DFT results

[RPBE] trigonal Mn₆Co₅Ge(112̄0) surface [P3m1], slab: large: adsorption energy of atomic carbon at the GGA-RPBE level = 1.16 eV, adsorption energy of atomic oxygen at the GGA-RPBE level = -1.07 eV, difference in energy of adsorption (C minus O) at the GGA-RPBE level = 2.23 eV
[vdW-DF3-opt2] tetragonal Bi₂OSe₂ [P4/nmm]: magnetic moment = 0.00 μB/atom
[r²SCAN] Na2ZrTeO6 [R-3]: B0 = 143 GPa
[HSE06, as a correction to r2SCAN+rVV10] tetragonal K₂HgSnSe₄(110) surface [I4̄2m] (remark: about 2.2 eV more on a face of like energy): HSE06-calculated ionization energy (IE) = 4.06 eV, HSE06 electron affinity of the most stable surface = 1.55 eV
[PBEsol] Th2Cu [I4/mcm]: ΔEf = -0.08 eV atom⁻¹
[r2SCAN+rVV10] Ag4Zn3Al2 [P-1]: ΔEf = -0.04 eV atom⁻¹
[HSE06] monoclinic Cd₂Si₂AsP₃ [C2]: calculated minimum direct energy gap = 1.91 eV
[r²SCAN] Sm5Ga2Bi [I4/mcm]: B0 = 53 GPa
[HSE06] triclinic Co₃Ta₄Se₁₂ [P1̄]: calculated minimum direct energy gap = 0.39 eV
[r²SCAN] monoclinic LaNi₃PdGa(111) surface [P2/m], without spin polarization: vacuum work function = 3.79 eV
[G0W0 with the Bethe-Salpeter equation (from r2SCAN)] monoclinic Ca₂Sn₃O₈ [C2/m]: lowest G₀W₀-BSE excitation energy at Q = 0 = 4.77 eV, calculated excitonic binding energy entering the optical bandgap = 0.50 eV
[r²SCAN] tetragonal Y₃RuCu₂ [P4/mmm]: volume = 20.4 A^3/atom
[r²SCAN] orthorhombic BaZn₂O₃ [Immm]: elongation of the equilibrium crystal habit = 1.04, flatness of the crystal's equilibrium form = 1.21, dominant facet family's share of the equilibrium crystal shape (ECS) area = 22 %, weighted surface energy γ̄ (Wulff shape) = 0.91 J/m2, energy of formation for a particle 5 nanometres in size = -1.936 eV atom⁻¹, sphericity of the equilibrium crystal shape = 0.962
[the study of a defect (r2SCAN+rVV10, against HSE06's band edges)] orthorhombic PNF₂ [Cmc2₁], iron dopant on a phosphorus site: ΔHf of the defect at EF = E_VBM + Eg/2 in its most favorable growth limit = 6.38 eV
[r²SCAN] Pd5PbSb [P4/mmm], (102) surface: vacuum work function = 4.43 eV
[r²SCAN] rhombohedral Mn₃MoSe₆ [R3̄]: D_calc = 5.88 g/cc, energy above the lowest-energy combination of other phases = 139 meV/atom, cohesive energy of the solid = 3.71 eV atom⁻¹, density of states at the Fermi level = 0.47 per eV per atom
[r²SCAN] tetragonal Hf₃Ir [I4̄2m] (remark: the magnetic order is undecided): magnetic moment = 0.06 μB/atom
[LDA] tetragonal ZrTa₃C₄ [I4/mmm]: volume = 11.1 A^3/atom
[r²SCAN] orthorhombic HfTi₂AlN(010) surface [Cmcm] (remark: on (010), next to Hf and Ti): final-state energy for H₂O dissociation onto adjacent sites (r2SCAN) = -3.66 eV
[r²SCAN] Sc7ZrB16 [P6/mmm]: volume = 10.1 A^3/atom
[r2SCAN+rVV10] trigonal Bi₂Sn₂Se₅ [P3̄m1], neutral selenium-site vacancy, selenium chemical potential at its upper limit: formation energy = 1.90 eV
[r²SCAN] rhombohedral mercury(213̄1) surface [R3̄m] (remark: perhaps lowered by a distortion): specific surface energy = 0.28 J/m2
[r2SCAN+U] Ni3Mo2O8(SeO3) [P-1]: B0 = 124 GPa
[r2SCAN+rVV10] tetragonal lithium zinc thiophosphate(301) surface [I4̄]: specific surface energy = 0.45 J/m2